| Crystal | Space group | Functional | Phonon free energy at 50 K [meV per atom] | Phonon free energy at 100 K [meV per atom] | Phonon free energy at 200 K [meV per atom] | Phonon free energy at 298 K [meV per atom] | Phonon free energy at 600 K [meV per atom] | Phonon free energy at 1000 K [meV per atom] |
|---|---|---|---|---|---|---|---|---|
| Cu2HgSnTeSe3 | Cm | r2SCAN+rVV10 | 22 | 15 | -13 | -52 | -215 | -491 |
| MgHgZn2S4 | I-42m | r2SCAN meta-GGA | 37 | 33 | 15 | -13 | -141 | -370 |
| PdSb2O6 | P4_2/mnm | r2SCAN meta-GGA | 70 | 68 | 60 | 45 | -37 | -200 |
| AlPoBr | P2_1/c | r2SCAN+rVV10 | 26 | 18 | -11 | -50 | -213 | -488 |
| half-Heusler YAuSn | F-43m | r2SCAN meta-GGA | 22 | 16 | -9 | -46 | -203 | -471 |
| SrMgO2 | Pnma | r2SCAN meta-GGA | 58 | 57 | 48 | 30 | -62 | -240 |
| Sr2TiIrO6 | C2/m | r2SCAN meta-GGA | 58 | 56 | 45 | 26 | -70 | -254 |
| NiPd3Si4 | P2_1/m | r2SCAN meta-GGA | 40 | 38 | 24 | 0.0 | -115 | -326 |